DFT results

Crystal & Symmetry & Theory & Computed smallest valence-to-conduction band gap at the same k-point [eV] \\
\hline
CdZn2O3 & I-4m2, tetragonal & HSE06@PBE & 1.646 \\